| compound | system | theory | remark | length of the new Ga-Cl bond in the product [Å] |
|---|---|---|---|---|
| GaN(0001) (0.75 ML NH2 + 0.25 ML NH3, occupying all Ga top sites) | etch step *Ga + *NH2 + HCl(g) + H2O(g) → *Ga-Cl + H2O(g) + NH3(g) (HCl turning NH2 into NH3, with H2O as the proton's relay), 1.05 nm² supercell | r²SCAN+rVV10 | the polar slab has an unscreened field | 2.31 |